At the transition-state theory on ωB97M-V//r²SCAN+rVV10 level, the reaction O-[C3H9Si]* + MoCp2H2 → O-MoH(C5H5)2* + [C3H9Si]H (MoCp2H2 = bis(cyclopentadienyl)dihydridomolybdenum) at a full inhibitor layer of (dimethylamino)trimethylsilane (bound by SiMe3(NMe2) + H* → SiC3H9* + C2H7N; 2.8 per nm²), less one molecule per cell, on a-SiO2 with an OH site density of 4.1 sites/nm² (surface cell area 1.45 nm², p = 10 Pa) (remark: not checked against measurements; from a constrained structure, not a true saddle; one patch of a glass that a learned potential made; the slab has a lower form; with estimated vibrations) shows a log10 of the site-normalized net reaction rate in s⁻¹ at 150 °C, with competing channels neglected of -30.9, a log10 of the site-normalized net reaction rate in s⁻¹ at 250 °C, with competing channels neglected of -25.1 and a log10 of the site-normalized net reaction rate in s⁻¹ at 350 °C, with competing channels neglected of -21.1.